At the one-shot HSE06 on r²SCAN+rVV10 orbitals and geometries level, a free-standing (001) film of 6 cation layers cut from monoclinic (P21/c) ZrO2 (with 1 × (O replaced by 2 F) on each face per 27 Å² cell) (remark: this method missed its lab check; the k-mesh can miss a band edge) shows an average bulk-referenced IP of the two surfaces of 8.45 eV.
According to r²SCAN, a Zn atom (bonded to 4 O; 3.31 Å from the defect) at an O vacancy (charge +2; the missing O was bonded to 2 Ga and 1 Zn; nearest metals Ga at 1.9 Å, Zn at 1.9 Å, Ga at 2.0 Å, Zn at 3.2 Å and Zn at 3.3 Å) in a-InGaZnO$_{4}$ obtained at a quenching rate of 3 K ps⁻¹ (remark: such values missed their lab check; a learned potential made the glass) has a C_Q (e²qQ/h) of ⁶⁷Zn of 30.7 MHz and an electric field gradient asymmetry parameter of 0.58.
According to ωB97M-V//ωB97X-D3(BJ), gaseous GaMe2(iPr) (name: isopropyldimethylgallium) (remark: not checked against measurements; the ion is at best metastable) has an adiabatic electron affinity (EA_a) of -0.07 eV and a negative-ion vertical detachment energy of 0.68 eV.
At the RPBE on r²SCAN geometries level, Zn migration by the vacancy mechanism in RuAl [Pm-3m] (on Al's site, paired with a vacancy of Al) (remark: not checked against measurements; a structure wasn't relaxed in its final electronic state; an upper bound; activation energies built on it missed their lab check) shows a migration barrier in all three dimensions of 3.04 eV and an E$_{saddle}$,max (solute hops) − E$_{min}$ (solute–vacancy pair) of 2.95 eV.
At the DD-PBE0 level, N_O in amorphous In-Ga-Zn-O (In:Ga:Zn = 1:1:2) (Fermi energy set to the CBM, with respect to ½N$_{2}$ and ½O$_{2}$) (remark: a learned potential made the glass; not checked against measurements, and a related check on crystals missed) shows a formation energy standard deviation among defect sites, charge +1 of 0.53 eV and a formation energy standard deviation among defect sites, charge -1 of 0.28 eV.
According to optB88-vdW//rev-vdW-DF2, the reaction Ru(acac)2(CO)* → Ru(acac)(CO)* + acac* on Ru(10-11) (acac: acetylacetonate) (remark: this method puts whole depositions too far uphill) has a reaction energy relative to isolated adsorbed species, without coadsorbate interactions of -0.57 eV.
At the rev-vdW-DF2 level, Hf in place of one Cu atom in the top plane of the Cu(111) surface shows a signed vertical distance of Hf above the clean slab's top atoms of 0.29 Å, an off-center displacement of Hf of 0.29 Å, a r(Hf–nearest Cu) of 2.61 Å, a Bader charge on Hf of 1.28 e and a maximum host-atom displacement Δr$_{max}$ of 0.05 Å.
According to ωB97M-V//r²SCAN+rVV10, HF adsorbed on hydroxylated wurtzite ZnO(10-10), with 3.0 terminal OH, 3.0 bridging OH and 3.0 H2O per nm² (coverage 0.75 per nm², reacted: split into F (unbound) and H (on O), 1 F-H bond opened) (remark: not checked against measurements; other products may be lower) has a reactive adsorption energy E$_{ads}$ vs. gas-phase adsorbate (more negative = stronger binding) of -0.82 eV.
At the ωB97M-V//r²SCAN+rVV10 level, the reaction aniline → NHPh* + H* (by N-H scission, opening one of the surface's Si-O bonds) on low-cristobalite SiO$_{2}$(101) carrying 4.9 Si-H moieties per nm² (1.63 nm² supercell) (remark: r2SCAN+rVV10 missed its lab check on barriers) shows an energy barrier with respect to the adsorbed state of 2.04 eV and a ΔE‡ relative to the separated reactants of 1.53 eV.
At the B2GP-PLYP-D3(BJ)//ωB97X-D3(BJ) level, the gas-phase ion-pair formation e⁻ + ZnI → Zn⁺ + I⁻ + e⁻ (remark: not checked against measurements) shows a 0 K thermochemical limit for the reaction of 7.46 eV.
According to ωB97M-V/SMD//B3LYP-D4, the solution-phase reaction H$_{2}$O$_{2}$ + GeH(GeH$_{3}$)$_{2}$(SiH$_{3}$) → H$_{2}$O + Ge(OH)(GeH$_{3}$)$_{2}$(SiH$_{3}$) (solvent: water) (in pure water, 1 M undissociated molecules, continuum solvation only) (remark: checked against only a few measurements) has a free-energy change ΔG from reactants to products at 25 °C of -345.9 kJ mol⁻¹ and an electronic reaction energy of -361.6 kJ mol⁻¹.
At the r²SCAN+rVV10 level, the band of the wag of CH2 bonded to two C (one mode per cell) at the reacting site after the step Si-H* + Si(nPr)(OMe)3 → Si-Si(nPr)(OMe)2* + MeOH on H–Si(100)(2×1) with one Si–H bond per dimer atom (cell area 1.2 nm²) (remark: the product may have lower forms) shows a portion of the band attributable to the stated motion of 62 %.
At the transition-state theory on r²SCAN+rVV10 level, MoCl5 adsorbed on a full inhibitor layer of acetic acid (bound by AcOH + NH2* → C2H3O2* + NH3; 4.3 per nm²) on a-Si$_{3}$N$_{4}$ with 4.3 NH$_{2}$/nm² and 4.3 NH/nm² (1.16 nm² supercell, gas pressure 10 Pa) (remark: not checked against measurements; one patch of a glass that a learned potential made; the slab has a lower form; with estimated vibrations) shows a log10 of the equilibrium fractional coverage of the molecular (non-dissociated) precursor state at 400 °C, ignoring its reactions of -8.9.
According to optB88-vdW//rev-vdW-DF2, the reaction Mo(PhMe)* → Mo* + PhMe* on Mo(110) (remark: this method puts whole depositions too far uphill) has a reaction energy relative to isolated adsorbed species, without coadsorbate interactions of -0.08 eV.
According to r²SCAN+rVV10, a shorted capacitor of wurtzite Al0.67Sc0.33N (0001) between Au(111) electrodes (8 cation planes thick, ordered alloy with zigzag chains of the rarer cation, fcc Au strained to fit the film, abrupt single-domain model, at the interface that the polarization points away from) (remark: not checked against measurements; an electrode reconstructed) has a N$_{contacts}$/A for N(film)–Au(electrode) of 7.2 per nm², a shortest N(film)–Au(electrode) distance of 2.21 Å, a mean contact distance between the film's nitrogen and the electrode's gold atoms of 2.23 Å, a N$_{contacts}$/A for Sc(film)–Au(electrode) of 3.6 per nm², a shortest Sc(film)–Au(electrode) distance of 2.89 Å and a mean contact distance between the film's scandium and the electrode's gold atoms of 2.89 Å.
According to DD-r²SCAN, a substitutional Ag atom in diamond-cubic germanium (spin-polarized, total moment 1 μB at charge state -2 and 0 μB at charge state -3) (remark: one charge would lose its carrier to a band; such barriers missed their lab check, and real ones can be far lower) has a classical electron trapping barrier from configuration-coordinate potential energy curves, defect charge -2 before capture of 0.05 eV, an electron capture barrier from Marcus theory (initial charge state -2) of 0.05 eV and a nonradiative hole capture barrier in the Marcus approximation, charge state -3 before capture of 1.44 eV.
According to ωB97X-D3(BJ), gaseous BI (name: boron monoiodide) has a R_B–I of 2.118 Å.
At the GGA-PBEsol level, randomly placed Fe vacancies in FeSi2 [P4/mmm] (6.2 per 100 lattice sites, or 19% of the Fe sites) shows a calculated density of 4.70 g cm⁻³ and a volume dilatation referred to a perfect lattice of as many sites (uncertain by no less than 0.5 percentage points) of -2.0 %.
According to CCSD(T)//ωB97X-D3(BJ), gaseous BHBr2 (name: dibromoborane) has a vertical ionisation energy (VIE) of 10.88 eV and an IE_ad of 10.59 eV.
At the ωB97M-V//ωB97X-D3(BJ) level, gaseous W(O)Me⁻ (anion of: methyloxotungsten) shows a 2S+1 (ground state) of 3.
According to HSE, a Si dangling bond (backed by two Si and one O) with added NH2 near the interface of HfO2 on Si(001) (0.5 Å below the upper HfO$_{2}$/Si(001) interface (interface 1), in the Si) (remark: one site in one model; the site was built around H, so may be tight; a lower structure may be missing; not checked against measurements) has a binding energy (positive if bound) relative to a free NH$_{2}$ radical, charge 0 before and after of 3.97 eV, a binding energy (positive if bound) relative to a free NH2 radical (Fermi level at the VBM of Si) of 3.68 eV, a binding energy (positive if bound) relative to a free NH2 radical (Fermi level at mid-gap of Si) of 3.97 eV and a binding energy (positive if bound) relative to a free NH2 radical (Fermi level at the CBM of Si) of 3.87 eV.
At the rev-vdW-DF2 level, θ-CuAl$_{2}$(001), Al-terminated: cyclo[CH$_{2}$CH$_{2}$CH$_{2}$CH$_{2}$CH$_{2}$CH$_{2}$CHCH]* → cyclo[CH$_{2}$CH$_{2}$CH$_{2}$CHCH$_{2}$CH$_{2}$CHCH]* + H* shows a TS C···H distance (bond cleavage) of 1.67 Å, a magnitude of the TS imaginary frequency with the slab atoms held fixed of 1095 cm-1, a net Bader charge on the adsorbate in the activated complex of -1.96 e and a zero-point vibrational energy correction to the forward reaction barrier of -0.20 eV.
According to harmonic transition-state theory on rev-vdW-DF2, the reaction Si3H8* → SiH3SiHSiH3* + H* on Co/Si-terminated CoSi(100) (remark: this method missed its lab check on barriers; it probably has a faster way to split; no saddle was found on the path) has a log10(k$_{rev}$/s⁻¹) at 300 °C, per site at unit coverages of 7.6 and a log₁₀ of the surface reaction probability per collision from the gas phase at 300 °C of 0.0.
At the transition-state theory on rev-vdW-DF2//r²SCAN+rVV10 (no better than guessing on published processes) level, the initial uptake of MoO2Cl2 after the inhibitor benzenethiol (100 Pa; a layer with a one-molecule gap in each cell wherever it stays) on bare Mo(110) versus amorphous Si$_{3}$N$_{4}$ with 4.3 NH$_{2}$ and 4.3 NH per nm² (under 10 Pa of precursor) (remark: this method missed its lab check on sticking probabilities; first steps on ideal surfaces, not a film's selectivity; one patch of a glass that a learned potential made; the slab has a lower form; this approach missed its lab check on selectivity; uptake on Mo(110) may be too high) shows a log10 of the relative uptake rate on Mo(110) versus Si$_{3}$N$_{4}$ at 550 °C of 6.3.